compound & case & method & remark & gas-phase electronic part of the Gibbs energy barrier at 25 °C [kJ/mol] & continuum solvation part of the Gibbs energy barrier at 25 °C [kJ/mol] & zero-point part of the Gibbs energy barrier at 25 °C [kJ/mol] & thermal enthalpy part of the Gibbs energy barrier at 25 °C [kJ/mol] & entropic (-TΔS) part of the Gibbs energy barrier at 25 °C [kJ/mol] \\
\hline
B–F bond-breaking reaction between [B(OH)F₂-F]⁻ and OH⁻ in aqueous medium & 3 further explicit waters, etchant at 1 mol/L, dissociative path & ωB97M-V/SMD//B3LYP-D4 & this method missed its lab check; continuum solvation is poor at so high a charge & 281.4 & -266.6 & 14.7 & -2.9 & 56.8 \\
H₃PO₄-induced splitting of Ge(OH)₃-OGe(OH)₃ (GeO₂ model cluster) at its Ge–O bond under aqueous conditions & 3 further explicit waters, etchant at 1 mol/L, associative path & ωB97M-V/SMD//B3LYP-D4 & this method missed its lab check & -162.9 & 123.8 & 7.8 & -9.3 & 79.7 \\
the aqueous cleavage of the Hf-O bond of Hf(OH)3-OHf(OH)3 (a cluster model of HfO2) by NH2OH (by its O) & 3 further explicit waters, etchant at 1 mol/L, a path on which the metal first binds the new group & ωB97M-V/SMD//B3LYP-D4 & this method missed its lab check; the metal has fewer neighbors than in many solids, so may react far more easily than its film; the metal may hold too few waters; ωB97M-V's barriers on metals are below measured ones; forms with a further bridge, which can be much lower, were left out & 80.5 & -0.3 & 0.1 & -1.3 & -1.3 \\
aqueous oxidation of the Si-Si bond of SiH2-SiH2 in the ring SiH2(SiH2)3 (a cluster model of amorphous silicon) by HO2⁻ & 3 further explicit waters, etchant at 1 mol/L, multistep oxidation & ωB97M-V/SMD//B3LYP-D4 & this method missed its lab check & 67.8 & -17.0 & -7.7 & 1.6 & -4.7 \\